Calculated properties

Q: What does DD-PBE0 give for interstitial H at the Σ9 (221)[1-10] symmetric tilt grain boundary in diamond-cubic Si (charge 0, GB area of 1.33 nm² per solute atom) (remark: not checked against measurements)?
A: The E_seg at the most stable segregation site, relative to an interstitial site in bulk Si (negative if bound) is -0.21 eV.